DFT results

| compound | symmetry | functional | electronic DOS in a window of about ±0.2 eV centered on the Fermi energy [states/eV per atom] |
|---|---|---|---|
| Zr2TaSbN4 | P-6m2 | PW91 | 0.403 |